First-principles data

compound & system & method & remark & result \\
\hline
the reaction Si3H8* → SiH3SiHSiH3* + H* on Ni-terminated δ-Ni2Si(100) (axes b < a < c) precovered with 2.9 PF3 per nm² & 1.05 nm² cell & optB88-vdW//rev-vdW-DF2 & the same calculation in rev-vdW-DF2 missed its lab check on clean surfaces' barriers; the layer rearranges into a higher form than its reference, and a lower one may exist; an adsorbate has partly split; it may split as it lands & barrier height from the adsorbed reactant to the transition state 0.13 eV \\
surface reaction Ta(CH$_3$)$_3$Cl$_2$* → Ta(CH$_2$)(CH$_3$)$_2$Cl$_2$* + H* on aluminum-terminated Al$_3$Ta(110) precovered with 7.2 CH$_3$/nm² & 1.4 nm² cell & optB88-vdW//rev-vdW-DF2 & the same calculation in rev-vdW-DF2 missed its lab check on clean surfaces' barriers; the layer has a lower arrangement that the search missed; a lower path may have been missed & barrier height from the adsorbed reactant to the transition state 1.82 eV; apparent activation energy relative to the gas-phase reactant 1.33 eV \\
reaction PtO(Cp)* → Pt(Cp)* + O* on Pt(111) & - & RPBE//rev-vdW-DF2 & an adsorbate's ring lies on the surface, and has nearly left its metal & barrier height from the adsorbed reactant to the transition state 0.24 eV \\
SiI$_2$CH$_3$* dissociation into CH$_3$* and SiI$_2$* on the Si/Ti-terminated Ti$_5$Si$_3$(0001) surface & - & optB88-vdW//rev-vdW-DF2 & the same calculation in rev-vdW-DF2 missed its lab check; the program warned about an electronic state & barrier height from the adsorbed reactant to the transition state 1.52 eV \\
the reaction Hf(NH2)Br4* → Hf(NH)Br4* + H* on Hf/N-terminated HfN(100) & - & rev-vdW-DF2 & this method missed its lab check & barrier height from the adsorbed reactant to the transition state 1.33 eV \\
the reaction CH3CH2CH2CH3* → CH3CH2CH2CH2* + H* on Rh(100) & - & RPBE//rev-vdW-DF2 & the reactant is unbound in this method, so this means little & barrier height from the adsorbed reactant to the transition state 0.70 eV \\
surface reaction CH$_2$CHCH$_2$_ads → CH$_2$CHCH_ads + H_ads on TiN(100), N/Ti termination & - & rev-vdW-DF2 & this method missed its lab check & barrier height from the adsorbed reactant to the transition state 1.94 eV \\
reaction SiIN(C(CH$_3$)(NCH(CH$_3$)$_2$))(CH(CH$_3$)$_2$)* → iPr-amd* + SiI* on Ni/Si-terminated NiSi(010) (axes b < a < c) & iPr-amd: N,N'-diisopropylacetamidinate & rev-vdW-DF2 & this method missed its lab check; the surface itself rearranges; only an estimate, as no saddle converged & barrier height from the adsorbed reactant to the transition state 0.12 eV \\
reaction Ir(C2H4)2(Cp)* → Ir(C2H4)2* + (Cp)* on Ir(111) precovered with 3.7 NH per nm² & 1.61 nm² cell & r²SCAN+rVV10//rev-vdW-DF2 & the same calculation in rev-vdW-DF2 missed its lab check on clean surfaces' barriers; the layer has a lower arrangement that the search missed; the search may have missed a lower arrangement of the layer; a lower path, on which other bonds change too, may exist; the saddle is mainly another motion than the bond's breaking & barrier height from the adsorbed reactant to the transition state 1.66 eV; apparent activation energy relative to the gas-phase reactant 0.52 eV \\
elementary step HCHO* → HCO* + H* on EtCp-covered Mo(110) (2.3 EtCp nm⁻²) & 1.75 nm² cell & rev-vdW-DF2 & this method missed its lab check on clean surfaces' barriers & barrier height from the adsorbed reactant to the transition state 0.68 eV; E$_a$,rev (from separately adsorbed products) 1.00 eV \\
reaction Ru(EtCp)(dmpd)* → Ru(cyclo[C(CH2CH3)CCHCHCH])(dmpd)* + H* on Ru(10-15) precovered with 5.9 CO per nm² & 1.69 nm² cell, dmpd: 2,4-dimethylpentadienyl & optB88-vdW//rev-vdW-DF2 & the same calculation in rev-vdW-DF2 missed its lab check on clean surfaces' barriers; the barrier may be too high, as the path starts above the reactants' lowest state & barrier height from the adsorbed reactant to the transition state 1.72 eV \\
loss of one Cl ligand from Al(CH$_3$CH(CH$_2$)CH$_3$)Cl$_2$* to form Al(CH$_3$CH(CH$_2$)CH$_3$)Cl* and Cl* on NiAl(100) with Al termination & - & RPBE//rev-vdW-DF2 & - & barrier height from the adsorbed reactant to the transition state 0.19 eV; apparent activation energy relative to the gas-phase reactant -1.40 eV \\